| Crystal | Space group | Case | Method | Result |
|---|---|---|---|---|
| VTaSi2 | R-3m | - | MACE-MPA-0 (machine-learned potential) | G_VRH 64.74 GPa; polycrystalline Young's modulus (Hill) 164.9 GPa; elastic modulus C11 219.1 GPa; elastic modulus C12 48.34 GPa; elastic modulus C13 102.6 GPa; elastic modulus C33 150.3 GPa |
| Zn₅SeTe₄ | R3m | - | MACE-MPA-0 (machine-learned potential) | G_VRH 20.91 GPa; polycrystalline Young's modulus (Hill) 54.61 GPa; elastic modulus C11 80.61 GPa; elastic modulus C12 33.58 GPa; elastic modulus C13 26.71 GPa; elastic modulus C33 86.07 GPa |
| LiAlPtSn | F4̄3m | - | MACE-MPA-0 (machine-learned potential) | G_VRH 9.02 GPa; polycrystalline Young's modulus (Hill) 26.16 GPa; elastic modulus C11 92.55 GPa; elastic modulus C12 84.85 GPa; elastic modulus C44 15.76 GPa; polycrystalline Poisson's ratio ν (Hill average) 0.450 |
| HfSi₅Ge₅C | Cm | - | PET-OMAD-S (machine-learned potential) | G_VRH 35.63 GPa; polycrystalline Young's modulus (Hill) 94.16 GPa; polycrystalline Poisson's ratio ν (Hill average) 0.322; longitudinal sound speed in the polycrystalline material 5.306 km s⁻¹; polycrystalline transverse sound velocity 2.721 km s⁻¹; Debye temperature derived from elastic moduli 334.5 K |
| YSc2In3N6 | P3m1 | - | PET-MAD-S 1.6 (machine-learned potential) | G_VRH 110.0 GPa; polycrystalline Young's modulus (Hill) 274.4 GPa; elastic modulus C11 353.8 GPa; elastic modulus C12 104.6 GPa; elastic modulus C13 88.26 GPa; elastic modulus C33 358.1 GPa |
| Mg3Hg3Se2Te4 | P3m1 | on the lattice of Cd3Hg3Se2Te4 | DFT (PBEsol) | G_VRH 13.03 GPa; polycrystalline Young's modulus (Hill) 34.99 GPa; elastic modulus C11 59.79 GPa; elastic modulus C12 30.07 GPa; elastic modulus C13 23.20 GPa; elastic modulus C33 60.93 GPa |
| HfTaSi₄ | Amm2 | - | PET-OMAD-S (machine-learned potential) | G_VRH 82.04 GPa; polycrystalline Young's modulus (Hill) 207.9 GPa |
| NaYSi₂O₆ | P4/mmm | at p = 4 GPa | PET-OMat-S (machine-learned potential) | G_VRH 150.6 GPa; polycrystalline Young's modulus (Hill) 373.5 GPa; elastic modulus C11 385.6 GPa; elastic modulus C12 152.8 GPa; elastic modulus C13 180.3 GPa; elastic modulus C33 356.9 GPa |